## oxygen vacancy, amorphous InGaZnO4, 3 K/ps cooling, 168-atom supercell, sample 1, EF at the CBM, referenced to ½O2
DD-PBE0 results
remark: a learned potential made the glass; not checked against measurements; corrected for the glass's own relaxation
formation energy at the most stable site in charge state +2: 3.05 eV